r2SCAN with HSE06 band edges run on BaAg2O2 (I41/amd), Eu on Ag's site (remark: further charges may be stable) finished: zero-phonon energy for electron capture at a centre of charge +2 = 1.68 eV, Franck-Condon shift dFC for capture of an electron by a center of charge +2 = 0.55 eV, average vibrational quantum for electron capture by a centre of charge +2 = 50 meV, classical ΔEb for nonradiative electron capture at charge +2 = 0.59 eV, PL band maximum ħω_max for radiative capture of a CBM electron in charge state +2 = 1.13 eV, emission FWHM at 300 K for electron capture in charge state +2 = 0.45 eV
HSE06 run on Ba2Ge2Te5 (Pna2_1), (100) surface plane, terminated by 2 Te over Ba, from the bulk band edges finished: conduction band minimum below the vacuum level = 3.26 eV
r2SCAN+rVV10 with HSE06 band edges run on barium trisulfide (P-42_1m), Br dopant on a S site, crystallographic site 4e, x/a = 0.18, y/b = 0.68, z/c = 0.48 finished: zero-phonon energy for electron capture at a centre of charge 0 = 1.18 eV, Franck-Condon shift dFC for capture of an electron by a center of charge 0 = 0.49 eV, average vibrational quantum for electron capture by a centre of charge 0 = 29 meV, lower limit of the Huang-Rhys parameter for electron capture at q = 0 = 17.1, classical ΔEb for nonradiative electron capture at charge 0 = 0.25 eV, PL band maximum ħω_max for radiative capture of a CBM electron in charge state 0 = 0.69 eV
HSE06 run on wurtzite beryllium oxide, (21-30) surface plane, terminated by BeO over BeO, from the bulk band edges finished: conduction band minimum below the vacuum level = -1.18 eV [experiment: BeO (P63mc): electron affinity 1.5 eV]